Cu8Ge3 in C2/m / a learned potential, on slabs that it relaxed and DFT didn't / average surface energy of the equilibrium crystal shape from slabs relaxed with a machine-learned potential rather than DFT 1.30 J/m² / surface area share of the dominant form in the equilibrium morphology (slabs relaxed by ML potential, not DFT) 37 % / equilibrium morphology flatness from MLFF-optimised slabs without DFT re-optimisation 1.06 / equilibrium morphology elongation (slabs optimised with an ML potential, not with DFT) 1.06 / equilibrium morphology sphericity (slabs optimised by ML potential, not by DFT) 0.93